Simulation summary

| formula | symmetry | case | method | result |
|---|---|---|---|---|
| AgSnGe2Te4 | P2/m | [010] axis strained uniaxially by +1.5% | PBEsol | density of electronic states g(E) within roughly 0.2 eV on either side of the Fermi level 0.441 states/eV per atom; strain energy per atom 1.155 meV/atom; σ_uniaxial (tensile > 0) 0.860 GPa |
| ZrTa2Fe3 | P4/mmm | +2.4% (001) biaxial strain, out-of-plane dimension fixed | AM05 | density of electronic states g(E) within roughly 0.2 eV on either side of the Fermi level 0.804 states/eV per atom; electron spin polarization in an energy window around EF 61.23 %; maximum atom-resolved spin moment 0.903 μB; strain energy per atom 22.82 meV/atom; average in-plane stress (tensile positive) 10.33 GPa |
| Ba2Au3Pb4As | P-4m2 | on the lattice of Ba2Au3Sn4As | r²SCAN | density of electronic states g(E) within roughly 0.2 eV on either side of the Fermi level 0.394 states/eV per atom |
| CrRu8 | I4/mmm | - | r²SCAN | density of electronic states g(E) within roughly 0.2 eV on either side of the Fermi level 1.102 states/eV per atom; Voigt–Reuss–Hill shear modulus 174.0 GPa; Hill-averaged Young's modulus 442.9 GPa; elastic stiffness coefficient c11 601.8 GPa; elastic stiffness coefficient c12 121.0 GPa; elastic stiffness coefficient c13 251.6 GPa |
| Cu7Ag2 | P-31m | - | PBEsol | density of electronic states g(E) within roughly 0.2 eV on either side of the Fermi level 0.252 states/eV per atom |
| Cu3AsS4 | P-43m | - | PBEsol+D3(BJ) | density of electronic states g(E) within roughly 0.2 eV on either side of the Fermi level 0.320 states/eV per atom |
| A15 V3Sn | Pm-3n | under biaxial strain of -1% in the (111) plane | HSE12s | density of electronic states g(E) within roughly 0.2 eV on either side of the Fermi level 0.814 states/eV per atom; strain energy per atom 0.059 meV/atom; average in-plane stress (tensile positive) -0.340 GPa |
| Sc2Ti3N4 | P-3m1 | under biaxial strain of -1% in the (0001) plane | LDA | density of electronic states g(E) within roughly 0.2 eV on either side of the Fermi level 0.471 states/eV per atom |